Computed values

hybrid DFT (HSE06) run on MgScZn3 (#11), point defect V(Zn)^{0} (3-fold site), 40 atoms per supercell finished: density of states within about 0.4 eV of the Fermi level = 0.407 states/eV per atom